[rev-vdW-DF2] Y4PSe2S (P2/m), Br(S) defect, 1 out of 4: density of states within about 0.4 eV of the Fermi level = 0.407 states/eV per atom
[LDA] Hf2WTiO8 (Imm2): density of states within about 0.4 eV of the Fermi level = 0.454 states/eV per atom, spin polarisation near the Fermi level = 24.34 %, largest spin moment on one atom = 0.830 μB
[r²SCAN+rVV10] BaScV2O8 (P-3m1): density of states within about 0.4 eV of the Fermi level = 0.525 states/eV per atom, spin polarisation near the Fermi level = -51.91 %, largest spin moment on one atom = 0.145 μB
[MS-B86bl] WRuCuNi (Pmmm): density of states within about 0.4 eV of the Fermi level = 0.700 states/eV per atom
[SOGGA] Co3Te4 (R-3m): density of states within about 0.4 eV of the Fermi level = 0.930 states/eV per atom, spin polarisation near the Fermi level = -25.79 %, largest spin moment on one atom = 0.744 μB
[r²SCAN+SOC] ZrNb3C3 (R3m), Hf(Zr) defect, 1 out of 4: density of states within about 0.4 eV of the Fermi level = 0.518 states/eV per atom
[r²SCAN+rVV10+SOC] ordered Ba0.75Sr0.25Mg (P4/mmm), neutral H(i) defect, 32-atom simulation cell: density of states within about 0.4 eV of the Fermi level = 0.888 states/eV per atom
[LDA] La7Zr (Fm-3m), Ca(La) defect (next to 12 La), 1 out of 28: density of states within about 0.4 eV of the Fermi level = 1.628 states/eV per atom